Simulation summary

- Al-doped polar orthorhombic HfO2 (Pca2₁) with Al on 6.25% of cation sites and charge-compensating vacancies on 1.56% of O sites, clamped to the polar phase's (111) plane at +3% biaxial strain, in its own lowest orientation, one quasi-random Hf30Al2O63 cell: DFT-LDA (remark: not checked against measurements; the best-oriented polar phase is strongly distorted) energy relative to the monoclinic film 39.1 meV per formula unit
- nonpolar orthorhombic Pbcn polymorph of HfO2 at an Si cation fraction of 6.25%, clamped to the polar phase's (111) plane at +3% biaxial strain, in its own lowest orientation, one quasi-random Hf30Si2O64 cell: GGA-PBEsol (remark: not checked against measurements) energy relative to the monoclinic film 36.3 meV per formula unit
- tetragonal (P42/nmc) Hf0.5Zr0.5O2 with Si on 6.25% of the cation sites, clamped to the polar phase's (111) plane at +3% biaxial strain, in its own lowest orientation, one quasi-random Hf15Zr15Si2O64 cell: r²SCAN+rVV10 (remark: this method missed its lab check; the tetragonal cell is distorted, and is tetragonal only on average) energy relative to the monoclinic film -29.3 meV per formula unit
- Si-doped polar orthorhombic ZrO2 (Pca2₁) with Si on 6.25% of cation sites, clamped to the polar phase's (001) plane at +3% biaxial strain, in its own lowest orientation, one quasi-random Zr30Si2O64 cell: DFT-LDA (remark: not checked against measurements; the best-oriented polar phase is strongly distorted) energy relative to the monoclinic film 70.5 meV per formula unit
- tetragonal (P42/nmc) ZrO2 with Gd on 6.25% of the cation sites and compensating vacancies on 1.56% of the O sites, clamped to the polar phase's (111) plane at +3% biaxial strain, in its own lowest orientation, one quasi-random Zr30Gd2O63 cell: HSE06 on r²SCAN+rVV10 geometries (remark: the same calculation in r2SCAN+rVV10 missed its lab check; the tetragonal cell is distorted, and is tetragonal only on average) energy relative to the monoclinic film 16.3 meV per formula unit
- Ge-substituted Pbca ZrO2 (antipolar orthorhombic), Ge/(all cations) = 6.25%, clamped to the polar phase's (001) plane at +3% biaxial strain, in its own lowest orientation, one quasi-random Zr30Ge2O64 cell: HSE06 on r²SCAN+rVV10 geometries (remark: not checked against measurements) energy relative to the monoclinic film 159.4 meV per formula unit
- gallium-doped Hf0.5Zr0.5O2, antipolar orthorhombic phase (Pbca), 6.25% of cation sites doped, 1.56% of oxygen sites vacant as compensation, clamped to the polar phase's (111) plane at +3% biaxial strain, in its own lowest orientation, one quasi-random Hf15Zr15Ga2O63 cell: DFT-LDA (remark: not checked against measurements) energy relative to the monoclinic film 39.4 meV per formula unit
- aluminum-doped ZrO2, antipolar orthorhombic phase (Pbca), 6.25% of cation sites doped, 1.56% of oxygen sites vacant as compensation, clamped to the polar phase's (111) plane at +3% biaxial strain, in its own lowest orientation, one quasi-random Zr30Al2O63 cell: r²SCAN+rVV10 (remark: not checked against measurements) energy relative to the monoclinic film 62.9 meV per formula unit